Computed values

LAK on r2SCAN geometries gives Ce-substituted α-Ga2O3 (R-3c, 1.56% Ce on the Ga site, 6.5×10²⁰ cm⁻³) (periodic neutral impurities, r2SCAN lattice of the undoped host, spin-orbit coupling neglected) (remark: not checked against measurements; dopant states pin the Fermi level, so the carrier count is an estimate) a mean energy of the lowest majority-spin Ce f level in the conduction band (above the valence band edge) of 4.16 eV, a bottom of the lowest majority-spin Ce f level in the conduction band (above the valence band edge) of 4.16 eV, a top of the lowest majority-spin Ce f level in the conduction band (above the valence band edge) of 4.16 eV, a filling of the lowest majority-spin Ce f level in the conduction band of 93 % and a share on Ce of the lowest majority-spin Ce f level in the conduction band of 98 %.